Simulation summary

- tetragonal TiAl [P4/mmm], isolated 0.42 nm thick (110) slab, 3 atomic layers thick, Al-terminated on both sides, indices refer to the four-atom unit cell: PBEsol on rescaled r²SCAN geometries density of states at the Fermi level 0.616 states/(eV atom)
- TiN(001)/a-HfO₂/TiN(001) (+5.2 O/nm²), model's 24 Hf atoms bonded to seven O in the amorphous HfO2 in a stack: PBEsol on r²SCAN geometries (remark: atoms' shifts narrowly missed their lab check; one small model of the interface; the stack has a lower, rebuilt form; the shift's zero is unsure by a few tenths of an eV; the frozen core made Hf's shifts 21% too large in test molecules) mean initial-state Hf 4f binding-energy shift (relative to the mean line 3 to 5.5 Å from the metal in the amorphous HfO2) -0.18 eV, lowest initial-state Hf 4f binding-energy shift (relative to the mean line 3 to 5.5 Å from the metal in the amorphous HfO2) -0.82 eV, highest initial-state Hf 4f binding-energy shift (relative to the mean line 3 to 5.5 Å from the metal in the amorphous HfO2) 0.11 eV
- cubic BN, Ruᵢ diffusion, path: the lowest for long-range travel, charge +2: DFT-r2SCAN (remark: not checked against measurements) migration barrier 3.66 eV, migration volume (positive if pressure raises the barrier) -1.6 Å³, slope of the migration barrier with tensile biaxial strain in the (001) plane (minimum over orientations) -53 meV/%, slope of the migration barrier with tensile biaxial strain in the (001) plane (maximum over orientations) 133 meV/%, slope of the migration barrier with tensile strain under uniaxial stress along [110] (minimum over orientations) -78 meV/%, slope of the migration barrier with tensile strain under uniaxial stress along [110] (maximum over orientations) 110 meV/%
- hydrogen-terminated germanium (110) with one Ge-H bond per top-layer atom, etch step (*Ge)(*GeH)2GeH + HF(g) → (*Ge)(*GeH)GeHF + *GeH2 (HF breaking the Ge-Ge chain bond), 1.36 nm² supercell: r²SCAN+rVV10 (remark: this method missed its lab check on barriers) activation barrier (from the adsorbed state) 1.91 eV, transition-state energy (relative to the separated reactants) 1.75 eV, reverse barrier 1.20 eV
- surface reaction SiCl₂N(CH₃)₂_ads → N(CH₃)₂_ads + SiCl₂_ads on NbSi₂(10-12), Si termination: optB88-vdW//rev-vdW-DF2 (remark: not checked against measurements) reaction energy (each species adsorbed separately) 0.19 eV
- homogeneous gas reaction RuOF₄ + H₂ → RuH(OH)F₄ (addition route): transition-state theory with Eckart tunneling on r²SCAN-D4//ωB97X-D3(BJ) (remark: not checked against measurements; spin-contaminated; needs a change of spin, so may be far slower; may be far slower at low pressure; a path in another spin may be far faster) log10 of the rate constant in cm³ molecule⁻¹ s⁻¹ (100 °C, singlet path, high-pressure limit) -35.7, log10 of the rate constant in cm³ molecule⁻¹ s⁻¹ (200 °C, singlet path, high-pressure limit) -30.9, log10 of the rate constant in cm³ molecule⁻¹ s⁻¹ (300 °C, singlet path, high-pressure limit) -27.6, log10 of the rate constant in cm³ molecule⁻¹ s⁻¹ (400 °C, singlet path, high-pressure limit) -25.3
- three-pulse thermal ALD process for Al₃Sc with ScCl₃ first, AlI₃ second and H₂ third on Al- and Sc-co-terminated Al₃Sc(111), doses: 10 Pa for 2 s then 100 Pa for 10 s then 100 Pa for 10 s, with 5 s purges: a mean-field microkinetic model on optB88-vdW//rev-vdW-DF2 (worse than guessing on published processes) (remark: this model missed its lab check; no growth of Al3Sc, with solid ScI3 favoured; that may be false, as this functional puts deposition too far uphill) net Al growth per cycle (100 °C) 0.00 atoms/nm², net Sc growth per cycle (100 °C) 0.00 atoms/nm²
- β-Ga₂O₃ [C2/m], H–Si complex (Hᵢ–Si_Ga), charge 0, on the Ga site with 4 O at 1.84 to 1.87 Å, atom: O with 1 Si at 1.73 Å and 3 Ga at 2.06 to 2.26 Å, 1.7 Å from the defect: HSE06 ΔSCF on r²SCAN geometries (remark: such values missed their lab check) core-level O 1s binding-energy shift (relative to the same site in the perfect crystal) 0.02 eV, core-level O 1s binding-energy shift (relative to the mean over O's sites in the perfect crystal) 0.12 eV
- a-InGaZnO₄, O atom (neighbours Zn at 1.99 Å (which has 5 O), In at 2.03 Å (5 O), In at 2.05 Å (5 O); 1.57 Å from the defect) at an O vacancy (charge +1; the missing O was bonded to 3 In and 1 Ga; nearest metals In at 2.0 Å, In at 2.1 Å, In at 2.4 Å, Ga at 2.4 Å and Ga at 2.9 Å): LAK on r²SCAN geometries (remark: not checked against measurements; a learned potential made the glass; this form is never the stable one in HSE06) isotropic ¹⁷O hyperfine coupling -59.5 MHz, principal ¹⁷O hyperfine value (smallest in size) -48.4 MHz, principal ¹⁷O hyperfine value (middle in size) -48.6 MHz, principal ¹⁷O hyperfine value (largest in size) -81.4 MHz
- the reaction Rh(acac)(CO)2* → Rh(CO)2* + acac* on Rh(111) precovered with 23.5 B per nm², 1.57 nm² cell, acac: acetylacetonate: harmonic transition-state theory on optB88-vdW//rev-vdW-DF2 (remark: the same calculation in rev-vdW-DF2 missed its lab check on clean surfaces' barriers; the layer has a lower arrangement that the search missed; the saddle has no imaginary mode on a rigid slab; the surface itself rearranges; the search may have missed a lower arrangement of the layer; may be too fast, as any rise to the separated fragments isn't counted) log10 of the reaction probability per collision from the gas (300 °C) 0.0
- F/NiSi(010) (coverage 0.9 atoms nm⁻², clean starting surface, Pnma cell with b shortest), surface unit cell of 1.13 nm²: r²SCAN+rVV10 (remark: a rebuilt layer, which a real surface needn't reach; the starting surface has a lower form) number of broken back bonds in the cell 4
- gas-phase reaction Ge(OtBu)4 → Ge(OH)(OtBu)3 + Me2C=CH2: r²SCAN-D4//PBE0-D3(BJ) (remark: not checked against measurements) reaction enthalpy at 298 K 66.7 kJ/mol
- a-In₂O₃, O atom (bonded to 4 In; 3.36 Å from the defect) at interstitial H (charge -1; as a hydroxyl; nearest metals In at 2.2 Å, In at 2.4 Å, In at 2.5 Å, In at 3.0 Å and In at 3.4 Å): HSE06 on r²SCAN geometries (remark: such values missed their lab check; a learned potential made the glass; it may ionize in a larger cell; metals trap two of the electrons, and in HSE06 such forms are almost never as stable as charge +1) quadrupole coupling C_Q of ¹⁷O -2.53 MHz
- gas-phase reaction SeH(OiPr) → SeH(OH) + propene: ωB97M-V//PBE0-D3(BJ) in PySCF (remark: not checked against measurements) reaction enthalpy at 298 K 72.7 kJ/mol
- wurtzite-structure ZnO with 66.7% of its cation sites occupied by Mg, (0001)-oriented film at +1% biaxial strain, single Mg₃₂Zn₁₆O₄₈ special quasirandom structure, lowest unconstrained polarization-switching path found for 48 formula units: r²SCAN+rVV10 (remark: not checked against measurements) switching barrier 53.0 meV per formula unit
- CO adsorbed on hydroxylated hexagonal La₂O₃(0001) with 10.0 OH per nm², molecular adsorption, coverage 0.83 nm⁻²: r²SCAN+rVV10 (remark: one of several forms of this termination; the surface is metastable, as it has a lower form) shortest bond from adsorbate C to surface La 3.00 Å, largest change in C-O bond length on adsorption 0.003 Å
- 2-atom Mo cluster on chlorinated monoclinic HfO2(-111), with 2.3 terminal Cl and 6.9 bridging Cl per nm², lowest energy found, reactions with the surface allowed: HSE06+D3(BJ)//r²SCAN+rVV10 (remark: the same calculation in r2SCAN+rVV10 missed its lab check; may include a change of the surface itself; it reacts with the surface, and a lower structure may well be missing) binding energy per atom against free atoms (positive if bound) 2.84 eV
- gas-phase reaction Al(C2H5)2(EtCp) → Al(C2H5)(EtCp) + C2H5: r²SCAN+rVV10//PBE0-D3(BJ) (remark: not checked against measurements) reaction enthalpy at 298 K 271.8 kJ/mol
- subsurface interstitial H under the Si-terminated C54-TiSi2(111) surface, axes a < b < c, 1.5 H atoms/nm², most stable site 2.15 to 4.3 Å deep: rev-vdW-DF2 (remark: this method missed its lab check on pure metals; the clean surface is partly reconstructed) absorption energy (H taken from gaseous ½ H2, negative if exothermic) 0.55 eV, energy relative to H on the surface 0.82 eV
- adsorbate-free Co(0001), surface Co atom (bonded to 9 Co, and to Si of the adsorbate; 0.1 Å below the adsorbate-free surface's top heavy atom) beside reacted SiCl4 (split into Cl2Si (on Co) and 2 × Cl (on Co)), areal coverage of 1.19 per square nanometer: r²SCAN ΔSCF on r²SCAN+rVV10 geometries (remark: its lab check passed, but had no case like this; its calibration, in a metal, may not carry over; other products may be lower; about the mean of a spin-split line) core-level Co 2p3/2 binding energy (from the Fermi level, calibrated to one measured line) 778.44 eV
- reaction MnCl(CO)(g) + e⁻ → MnCl⁻(g) + CO(g): B2GP-PLYP-D3(BJ)//ωB97X-D3(BJ) (remark: not checked against measurements; spin-contaminated) thermochemical threshold energy at 0 K -1.07 eV
- O₃ adsorbate on a clean Cu₂O(111) substrate, molecular adsorption, coverage 0.81 nm⁻²: r²SCAN+rVV10 (remark: the gap nearly closes, so it's sensitive to the cell and method; distant slab atoms move, so it may depend on the cell's size; the surface is metastable, as it has a lower form) adsorption energy (negative if bound) -2.68 eV
- 3R-MoS2 [R3m], Ga on Mo's site: DFT-HSE06 (remark: not checked against measurements) highest stable charge 0.00 e
- clean ruthenium (0001) surface, reaction C4H7O* + H2 → butanal + H* at a full inhibitor layer of butanal (bound by butanal → C4H7O* + ½ H2; 3.8 per nm²), 1.57 nm² surface unit cell: rev-vdW-DF2//r²SCAN+rVV10 (remark: r2SCAN+rVV10 missed its lab check on layers' densities and losses; includes a rearrangement of the surface; the adsorbed molecule has a nearly broken bond) activation barrier (from the adsorbed state) 0.04 eV